First-principles data

According to rSCAN, orthorhombic In2BiSbO8 (space group Immm) (remark: doubtful: it includes the strain energy of another functional's geometry) has a mixing enthalpy with respect to Cmmm InBiO4 and Cmmm InSbO4 of 2.53 meV atom⁻¹.